Calculated properties

[rev-vdW-DF2] bare Rh(111), ordered monolayer of the carboxylic acid C12H24O2 (R-COOH → RCOO* + ½ H2, R = undecyl), 4.02 molecules per nm², 1 per cell (remark: this kind of calculation missed its lab check): z_max(molecules) − z_max(uncoated surface), excluding H atoms = 13.1 angstrom
[rev-vdW-DF2] clean rutile GeO₂ (110) surface, ordered monolayer of the phosphonic acid C12H27O3P (R-PO(OH)2 → RPO3H* + H*, R = dodecyl, H* on a surface anion), 4.2 molecules/nm², 3 per cell (remark: this kind of calculation missed its lab check; sensitive to the slab's thickness; not every molecule is bonded to the surface; a proton has passed between the heads, so the equation gives their average form): z_max(molecules) − z_max(uncoated surface), excluding H atoms = 13.9 angstrom
[rev-vdW-DF2] clean rutile TiO₂ (110) surface, ordered monolayer of the phosphonic acid C10H6F17O3P (R-PO(OH)2 → RPO3H* + H*, R = 1H,1H,2H,2H-perfluorodecyl, H* on a surface anion), 2.61 molecules/nm², 1 per cell (remark: this kind of calculation missed its lab check; sensitive to the slab's thickness): z_max(molecules) − z_max(uncoated surface), excluding H atoms = 10.9 angstrom
[rev-vdW-DF2] uncoated beta-Ga₂O₃(010), ordered monolayer of the alcohol C4H10O (R-OH → RO* + H*, R = butyl, H* on a surface anion), 4.37 molecules/nm², 3 per cell (remark: this kind of calculation missed its lab check; includes a rearrangement of the surface): z_max(molecules) − z_max(uncoated surface), excluding H atoms = 4.9 angstrom
[rev-vdW-DF2] clean Al(111) single-crystal surface, ordered monolayer of the phosphonic acid C6H6F9O3P (R-PO(OH)2 → RPO3H* + ½ H2, R = 1H,1H,2H,2H-perfluorohexyl), 3.63 molecules/nm², 1 per cell (remark: this kind of calculation missed its lab check): z_max(molecules) − z_max(uncoated surface), excluding H atoms = 10.5 angstrom
[rev-vdW-DF2] clean Ir(111) single-crystal surface, ordered monolayer of C6H6O (R-OH → RO* + ½ H2, R = phenyl), 5.24 molecules/nm², 2 per cell (remark: this kind of calculation missed its lab check): z_max(molecules) − z_max(uncoated surface), excluding H atoms = 5.4 angstrom
[rev-vdW-DF2] clean GaN(101̄0), ordered monolayer of the phosphonic acid C4H11O3P (R-PO(OH)2 → RPO3H* + H*, R = butyl, H* on a surface anion), 3.04 molecules/nm², 1 per cell (remark: this kind of calculation missed its lab check; protons moved, so the layer isn't quite the equation's product): z_max(molecules) − z_max(uncoated surface), excluding H atoms = 5.4 angstrom
[rev-vdW-DF2] clean Ta(110) single-crystal surface, ordered monolayer of the thiol C11H22S (R-SH → RS* + ½ H2, R = undec-10-enyl), 3.72 molecules/nm², 2 per cell (remark: this kind of calculation missed its lab check): z_max(molecules) − z_max(uncoated surface), excluding H atoms = 11.6 angstrom